We ran CCSD(T)//ωB97X-D3(BJ) on the gas-phase dissociation WOF2 → WOF + F (remark: not checked against measurements) and found that its bond dissociation energy at 0 K is 6.12 eV.
We ran LAK on r2SCAN geometries on a Zn atom (bonded to 4 O; 2.51 Å from the defect) at interstitial H (charge +1; as a hydroxyl; nearest metals Ga at 2.5 Å, Zn at 2.5 Å, Zn at 2.7 Å, Ga at 2.8 Å and Ga at 3.0 Å) in amorphous InGaZnO4 (remark: such values missed their lab check; a learned potential made the glass; includes a lasting rearrangement of the glass; the sign means little, as η is near 1) and found that its quadrupole coupling C_Q of ⁶⁷Zn is -15.4 MHz.
We ran r2SCAN meta-GGA on Al,Ga-codoped polar orthorhombic (Pca2_1) ZrO2 with Al on 3.12% and Ga on 3.12% of the cation sites and compensating vacancies on 1.56% of the O sites (stress-free, one quasi-random Zr30AlGaO63 cell, uniform polarization reversal with the polar and spacer layers swapping roles) (remark: not checked against measurements) and found that its switching barrier is 25.1 meV per formula unit, its energy of the reversed state relative to the start, with the dopants left in place is 22.7 meV per formula unit and its spontaneous polarization (half the charge switched along c) is 38.1 μC/cm².
We ran r2SCAN meta-GGA on interstitial B in Ag (Fm-3m) (in the lowest form on its migration path) (remark: the same calculation in PBEsol missed its lab check) and found that its relaxation volume is 11.4 Å³.
We ran r2SCAN ΔSCF on r2SCAN+rVV10 geometries on an Al atom (in C2H7AlN; bonded to N and C, and to 3 N of the surface) of the adsorbed product of the step N-AlEt2* + NH3 → N-AlEt(NH2)* + C2H6 (earlier: AlEt3 monomer binds at N-H and loses Et as C2H6) on NH2/NH-terminated β-Si3N4(0001) with 6.0 NH2 nm⁻² and 6.0 NH nm⁻² (coverage 0.67 per nm²) (remark: its lab check passed, but had no case like this; its calibration, in a metal, may not carry over; the product may have lower forms) and found that its core-level Al 2p3/2 binding energy (from the vacuum level of the adsorbate-free surface, calibrated to one measured line) is 76.97 eV.
When wurtzite AlN with 33.3% Sc on the cation sublattice ((0001) film at +1% biaxial strain, one quasi-random Al32Sc16N48 cell, uniform polarization reversal through the layered hexagonal structure) is calculated with HSE06 on r2SCAN+rVV10 geometries (remark: not checked against measurements), the switching barrier is 166.0 meV per formula unit.
When an O atom (bonded to 2 In, 1 Ga and 1 Zn at 1.89 to 2.30 Å) in amorphous In-Ga-Zn-O (In:Ga:Zn = 1:3:2) (defect-free, quenched sample 4) is calculated with r2SCAN with semicore states (remark: such values missed their lab check; a learned potential made the glass; the sign means little, as η is near 1), the quadrupole coupling C_Q of ¹⁷O is -2.33 MHz.
We ran ωB97M-V/C-PCM//B3LYP-D4 on the aqueous cleavage of the Sb-O bond of Sb(OH)2-OSb(OH)2 (a cluster model of the native oxide of a III-V compound of Sb) by HF2⁻ (3 further explicit waters, etchant at 1 mol/L, associative path) (remark: this method missed its lab check) and found that its Gibbs energy of the reactant complex relative to the separated reactants (25 °C) is 13.7 kJ/mol, its Gibbs energy of the first transition state relative to the separated reactants (Sb-F forms and H transfer, 25 °C) is 29.4 kJ/mol, its Gibbs energy of the first intermediate relative to the separated reactants (adduct, 25 °C) is 23.5 kJ/mol, its Gibbs energy of the second transition state relative to the separated reactants (2 H transfers, 25 °C) is 22.6 kJ/mol, its Gibbs energy of the second intermediate relative to the separated reactants (adduct, 25 °C) is 9.5 kJ/mol and its Gibbs energy of the product complex relative to the separated reactants (25 °C) is -17.4 kJ/mol.
We ran r2SCAN meta-GGA on an O atom (bonded to 3 Ga at 1.87 to 1.94 Å) in amorphous Ga-Zn oxide (Ga:Zn = 1:2) (defect-free, quenched sample 1) (remark: such values missed their lab check; a learned potential made the glass) and found that its quadrupole coupling C_Q of ¹⁷O is 4.32 MHz and its field-gradient asymmetry η is 0.33.
When B on Si's site next to interstitial C in 4H-SiC (P63mc) (4H polytype, charge -1, Cs symmetry, local vibrational mode: the 3rd highest of 3, mostly of atoms other than the defect's C and B, in a phonon gap) is calculated with RPBE at r2SCAN's lattice (remark: its lab check passed, but had no case like this), the harmonic wavenumber is 699 cm-1.
We ran HSE06 ΔSCF on r2SCAN geometries on a random atom in amorphous In-Ga-Zn oxide (In:Ga:Zn = 1:3:6) (defect-free) (remark: not checked against measurements; a learned potential made the glass) and found that its core-level Ga 2p binding-energy shift (relative to its element's mean in the defect-free film, mean over 8 sites) is -0.06 eV, its core-level Ga 2p binding-energy shift (relative to its element's mean in the defect-free film, lowest of 8 sites) is -0.37 eV, its core-level Ga 2p binding-energy shift (relative to its element's mean in the defect-free film, highest of 8 sites) is 0.36 eV, its scatter (1σ) of the core-level Ga 2p binding-energy shift (over 8 sites) is 0.22 eV, its core-level In 3d binding-energy shift (relative to its element's mean in the defect-free film, mean over 8 sites) is 0.09 eV and its core-level In 3d binding-energy shift (relative to its element's mean in the defect-free film, lowest of 8 sites) is -0.16 eV.
We ran rev-vdW-DF2//r2SCAN+rVV10 on the removal of one surface atom as Mo(g) on Cl adsorbed on clean Mo(100), coverage 1.3 nm⁻² (0.79 nm² cell) (remark: not checked against measurements; a rebuilt layer, which a real surface needn't reach; an upper bound; r2SCAN+rVV10's magnetism here may be an artefact) and found that its removal energy (at the easiest site found, with any ligands taken from the surface) is 7.07 eV.
When (1-ethyl-1,4-cyclohexadiene)(ethylbenzene)ruthenium adsorbed on a full inhibitor layer of (dimethylamino)trimethylsilane (bound by SiMe3(NMe2) + H* → SiC3H9* + C2H7N; 2.8 per nm²) on amorphous SiO2 with 4.1 OH per nm² (1.45 nm² cell) is calculated with r2SCAN+rVV10 (remark: not checked against measurements; crowded by its periodic images; one patch of a glass that a learned potential made; the slab has a lower form), the molecular adsorption energy (negative if bound) is -0.63 eV.
When aluminum replacing zirconium (Al_Zr) in zirconium boride (ZrB2) (P6/mmm) is calculated with r2SCAN meta-GGA (remark: not checked against measurements; may not be converged with the cell's size), the solution energy (against bulk Al and bulk Zr) is 3.61 eV.
We ran PBEsol + dilute-defect thermodynamics with r2SCAN vibrations on aluminum on the platinum site (Al_Pt) in platinum dialuminide (PtAl2) (Fm-3m) (remark: not checked against measurements) and found that its log10 of the equilibrium concentration per lattice site at 400 °C (stoichiometric crystal) is -9.6, its log10 of the equilibrium concentration per lattice site at 400 °C (0.2 at.% excess Al) is -6.4 and its log10 of the equilibrium concentration per lattice site at 400 °C (0.2 at.% excess Pt) is -11.3.
When polar orthorhombic (Pca21) Hf0.5Zr0.5O2 with Ga on 12.5% of the cation sites and compensating vacancies on 3.12% of the O sites (stress-free, one quasi-random Hf14Zr14Ga4O62 cell, single domain, axis 1 the long one and 3 along the polarization as counted from fluorite) is calculated with HSE06 hybrid DFT (remark: not checked against measurements; the polar phase is strongly distorted), the elastic constant C44 is 71 GPa, the elastic constant C55 is 48 GPa and the elastic constant C66 is 79 GPa.
When the reaction N-H* + Hf(NEtMe)4 → N-Hf(NEtMe)3* + HNEtMe (Hf(NEtMe)4 = tetrakis(ethylmethylamido)hafnium) on amorphous Si2N2O with surface coverages of 1.7 nm⁻² for NH2, 3.4 nm⁻² for OH and 3.4 nm⁻² for NH (1.18 nm² cell, gas at 10 Pa) is calculated with transition-state theory on rev-vdW-DF2//r2SCAN+rVV10 (remark: this method missed its lab check on sticking probabilities; crowded by its periodic images; its edge-sharing tetrahedra may be unusually reactive; one patch of a glass that a learned potential made; the slab has a lower form; with estimated vibrations), the log10 of the rate constant of the reaction from the adsorbed state in s⁻¹ (250 °C) is 4.9.
We ran r2SCAN+rVV10 on NH3 on amorphous Ta2O5 with 4.7 OH/nm² (coverage 0.79 per nm², intact) (remark: one small patch, and a learned potential made the glass; the surface is metastable, as it has a lower form) and found that its shortest bond from adsorbate N to surface Ta is 2.36 Å and its largest change in N-H bond length on adsorption is 0.004 Å.
We ran r2SCAN+rVV10 on the reaction Mo(C6H6)2 → Mo(C6H6)* + C6H6 at a full inhibitor layer of acetylacetone (enol) (bound by Hacac + OH* → C5H7O2* + H2O; 3.6 per nm²) on amorphous Al2O3 with 7.2 OH per nm² (1.11 nm² cell) (remark: not checked against measurements; a higher saddle may lie on the way; a structure isn't fully relaxed; from a constrained structure, not a true saddle; one patch of a glass that a learned potential made; the slab has a lower form) and found that its transition-state energy (relative to the separated reactants) is 4.05 eV and its shift of the transition-state energy by the inhibitor (inhibited less uninhibited surface, each at its best site) is 3.14 eV.
When the nitrogen–boron complex (N_i–B_Ga) in wurtzite gallium mononitride (P63mc) (charge 0, spin 1/2, about Cs symmetry, nucleus: Ga with 5 N at 1.98 to 2.17 Å, 2.17 Å from the atom with the most spin) is calculated with DD-PBE0 on HSE06 geometries (remark: the isotropic part lacks core polarization), the isotropic ⁶⁹Ga hyperfine coupling a is -21.9 MHz and the axial ⁶⁹Ga hyperfine coupling b (A∥ = a + 2b) is -1.12 MHz.
When a polar o-phase (Pca21) HfO2 (111) film with 5 layers of metal ions and vacuum on both sides (polar axis c, with 2 × (OH⁻ added on the positive face and H⁺ added on the negative face) per 45 Å² cell) is calculated with LDA on r2SCAN+rVV10 geometries (remark: not checked against measurements; sensitive to the arrangement of H), the vacuum level at the polarization's positive face minus that at its negative face is 0.06 eV.
We ran r2SCAN ΔSCF on P on Si's site in ZrSiO4 (I41/amd) (charge +1, atom: Zr with 8 O at 2.12 to 2.36 Å, 3.0 Å from the defect) (remark: such values missed their lab check, which had only other elements) and found that its core-level Zr 3d binding-energy shift (relative to the perfect crystal) is 0.43 eV, its initial-state part of the Zr 3d shift (relative to the perfect crystal) is 0.44 eV and its final-state (screening) part of the Zr 3d shift (relative to the perfect crystal) is -0.01 eV.
When the aqueous cleavage of the B-O bond of B(OH)2-OSi(OH)3 (a cluster model of borosilicate glass) by HF2⁻ with NH4⁺ (3 further explicit waters, etchant at 1 mol/L, its parts already together, associative path) is calculated with ωB97M-V/C-PCM//B3LYP-D4 (remark: this method missed its lab check), the Gibbs energy of the reactant complex relative to the separated reactants (25 °C) is 24.8 kJ/mol, the Gibbs energy of the first transition state relative to the separated reactants (B-F forms, 25 °C) is 45.7 kJ/mol, the Gibbs energy of the first intermediate relative to the separated reactants (adduct, 25 °C) is 21.6 kJ/mol, the Gibbs energy of the second transition state relative to the separated reactants (2 H transfers, 25 °C) is 31.1 kJ/mol, the Gibbs energy of the second intermediate relative to the separated reactants (adduct, 25 °C) is 23.8 kJ/mol and the Gibbs energy of the third transition state relative to the separated reactants (B-O breaks, 25 °C) is 37.3 kJ/mol.
We ran rev-vdW-DF2 on Ti(N(CH3)2)2(NH2)Cl adsorbed on N/Ti-terminated TiN(100) and found that its Ti-Cl bond length within the adsorbate is 2.40 Å.
We ran rev-vdW-DF2 on the reaction Ru(acac)3(g) + 57/2 O3(g) → Ru(s) + 9 CO2(g) + 6 CO(g) + 57/2 O2(g) + 21/2 H2O(g) (acac: acetylacetonate) (remark: this method missed its lab check, putting depositions too far uphill) and found that its electronic reaction energy is -89.23 eV, its reaction free energy with each gas at 1 bar (200 °C) is -106.69 eV, its reaction free energy with each gas at 1 bar (300 °C) is -110.31 eV and its reaction free energy with each gas at 1 bar (400 °C) is -113.85 eV.
We ran dielectric-dependent range-separated hybrid r2SCAN on Li atom adsorbed on the surface of a freestanding 1T-PtSe2 monolayer and found that its most stable charge with Fermi level in mid gap is 1 e, its highest stable charge is 1 e and its lowest stable charge is -1 e.
We ran scalar-relativistic r2SCAN on a free pair of neutral sulfur and niobium atoms (lowest electronic state found, classical scattering by the repulsive part of the potential, Nb striking S at rest, by laboratory energy) (remark: not checked against measurements) and found that its nuclear stopping cross section (at 390 eV) is 578 eV Å², its nuclear stopping cross section (at 1169 eV) is 1060 eV Å², its nuclear stopping cross section (at 3898 eV) is 1740 eV Å² and its nuclear stopping cross section (at 11694 eV) is 2510 eV Å².
When NbRh (Pmma) (r2SCAN structure, axes b < c < a) is calculated with r2SCAN + SOC + Boltzmann transport with a constant mean free path (remark: not checked against measurements), the transverse orbital magnetoresistance Δρ/ρ (averaged over three axes, with field times mean free path at 100 T nm) is 2.6 %, the transverse orbital magnetoresistance Δρ/ρ (averaged over three axes, with field times mean free path at 1000 T nm) is 55 %, the longitudinal orbital magnetoresistance Δρ/ρ (averaged over three axes, with field times mean free path at 100 T nm) is 0.54 % and the longitudinal orbital magnetoresistance Δρ/ρ (averaged over three axes, with field times mean free path at 1000 T nm) is 8.7 %.
We ran transition-state theory with Eckart tunneling on r2SCAN-D4//ωB97X-D3(BJ) on the gas-phase protolysis WCl5 + (CH3)3CNH2 → W((CH3)3CNH)Cl4 + HCl (remark: the same calculation in ωB97M-V missed its lab check on rates; strong spin-orbit coupling is left out) and found that its log10 of the rate constant in cm³ molecule⁻¹ s⁻¹ (100 °C, high-pressure limit) is -16.5, its log10 of the rate constant in cm³ molecule⁻¹ s⁻¹ (200 °C, high-pressure limit) is -16.2, its log10 of the rate constant in cm³ molecule⁻¹ s⁻¹ (300 °C, high-pressure limit) is -16.0 and its log10 of the rate constant in cm³ molecule⁻¹ s⁻¹ (400 °C, high-pressure limit) is -15.8.
We ran PBEsol (partly with r2SCAN force constants) + T-matrix and Boltzmann transport on interstitial Na in cubic BAs (F-43m) (charge +1, no free-carrier scattering, 1e20 defects/cm³) (remark: the same calculation in r2SCAN missed its lab check on dopants that give free carriers) and found that its mean phonon-defect scattering rate (1.5 THz) is 0.16 ns⁻¹, its mean phonon-defect scattering rate (2 THz) is 0.57 ns⁻¹, its mean phonon-defect scattering rate (3 THz) is 3.9 ns⁻¹, its mean phonon-defect scattering rate (4 THz) is 25 ns⁻¹, its mean phonon-defect scattering rate (6 THz) is 99 ns⁻¹ and its mean phonon-defect scattering rate (8 THz) is 77 ns⁻¹.
We ran r2SCAN ΔSCF on r2SCAN+rVV10 geometries on a surface Co atom (bonded to H and 7 Si; 0.6 Å below the adsorbate-free surface's top heavy atom) beside reacted SiH2(NHtBu)2 (split into C8H21N2Si (on Co and Si) and H (on Co and Si)) on clean Si-Co-Si trilayer-terminated CoSi2(111) (coverage 0.91 per nm²) (remark: its lab check passed, but had no case like this; other products may be lower) and found that its core-level Co 2p3/2 binding-energy shift (relative to the substrate's own line) is -0.05 eV, its initial-state part of the Co 2p3/2 shift (relative to the substrate's own line) is 0.08 eV and its final-state (screening) part of the Co 2p3/2 shift (relative to the substrate's own line) is -0.13 eV.
We ran HSE06 on r2SCAN+rVV10 geometries on tetragonal (P42/nmc) ZrO2 with uncompensated vacancies on 3.12% of the O sites (clamped to the polar phase's (001) plane at +2% biaxial strain, in its own lowest orientation, Zr32O62 cell) (remark: not checked against measurements; the atoms moved further after the cell was relaxed, which leaves some stress) and found that its calculated band gap (counting any defect levels) is 2.0 eV.